DFT results

Q: What does optB88-vdW//r2SCAN+rVV10 give for the reaction [C2H6N]* + MoO2Cl2 → Cl* + [C2H6N]MoO2Cl at a full inhibitor layer of (dimethylamino)trimethylsilane (bound by SiMe3(NMe2) + F* → C2H6N* + SiC3H9F; 2.5 per nm²) on F-terminated amorphous HfO₂ (6.7 F nm⁻²) (1.19 nm² cell) (remark: not checked against measurements; one patch of a glass that a learned potential made; the slab has a lower form)?
A: The reaction energy (from the separated reactants to the adsorbed products) is -0.16 eV and the reaction energy (from the separated reactants to the separated products) is -0.55 eV.